DFT results

With HSE06, we obtain for La on Hf's site next to Zr on Hf's site in monoclinic HfO2 (space group P21/c) (charge +1, spin 1, about C1 symmetry, nucleus: Hf with 7 O at 2.00 to 2.30 Å, 3.98 Å from the atom with the most spin) a Voronoi atomic spin population ρ of -0.013 electrons, a net s-electron spin within the atom's projector augmented-wave sphere of -0.001 electrons and a d-orbital spin population in the atom's PAW sphere of -0.013 electrons.